Simulation summary

| Compound | System | Theory | Remark | Result |
|---|---|---|---|---|
| V_O with H and F added, near the amorphous Al2O3/amorphous InGaZnO4 interface | d_int = 0.2 Å (in a-InGaZnO4, from interface #1) | HSE06 | one site in one model; a lower structure may be missing; not checked against measurements | passivation reaction energy (exothermic negative), chemical potentials from H2 and F2 molecules, Fermi level at midgap of amorphous InGaZnO4 -4.84 eV; passivation reaction energy (negative if exothermic) from HF (Fermi level at mid-gap of amorphous InGaZnO4) -1.93 eV |
| O vacancy with added H and F near the interface of amorphous Al2O3 on bixbyite In2O3(001) | distance to interface 1: 0.0 Å, bixbyite In2O3 side | r2SCAN | one site in one model; not checked against measurements | passivation reaction energy (negative if exothermic) exchanging atoms with H2 molecules and F2 molecules (Fermi level at mid-gap of bixbyite In2O3) -6.29 eV; passivation reaction energy (negative if exothermic) from HF (Fermi level at mid-gap of bixbyite In2O3) -3.47 eV |
| V_O with H and F added, near the amorphous Al2O3/amorphous InGaZn4O7 interface | d_int = 0.2 Å (in a-Al2O3, from interface #1) | r2SCAN | one site in one model; a nearby site is lower; a lower state of another sort isn't counted; a lower structure may be missing; not checked against measurements | passivation reaction energy (exothermic negative), chemical potentials from H2 and F2 molecules, Fermi level at midgap of amorphous InGaZn4O7 -4.82 eV; passivation reaction energy (negative if exothermic) from HF (Fermi level at mid-gap of amorphous InGaZn4O7) -2.01 eV |
| V_O with H and F added, near the amorphous HfO2/amorphous In3GaZn2O8 interface | d_int = 0.1 Å (in a-HfO2, from interface #1) | HISS | one site in one model; a lower structure may be missing; not checked against measurements | passivation reaction energy (exothermic negative), chemical potentials from H2 and F2 molecules, Fermi level at midgap of amorphous In3GaZn2O8 -4.43 eV; passivation reaction energy (negative if exothermic) from HF (Fermi level at mid-gap of amorphous In3GaZn2O8) -1.39 eV |
| V_O with H and F added, near the amorphous HfO2/amorphous InGa3Zn2O8 interface | d_int = 0.7 Å (in a-InGa3Zn2O8, from interface #1) | r2SCAN | one site in one model; a nearby site is lower; a lower state of another sort isn't counted; a lower structure may be missing; not checked against measurements | passivation reaction energy (exothermic negative), chemical potentials from H2 and F2 molecules, Fermi level at midgap of amorphous InGa3Zn2O8 -4.19 eV; passivation reaction energy (negative if exothermic) from HF (Fermi level at mid-gap of amorphous InGa3Zn2O8) -1.37 eV |